Simulation summary

Q: What does GGA-PBEsol give for rubidium chloride (RbCl) (space group Fm-3m, no. 225) (same cell size and shape as KCl)?
A: The static dielectric constant is 4.3.
In the lab, unstrained RbCl (NaCl type, Fm-3m) shows a static permittivity of 5.

Task: estimate the GGA-PBEsol result for PbBiAsS₅ (space group P-1, no. 2).
Answer: static dielectric constant 32.4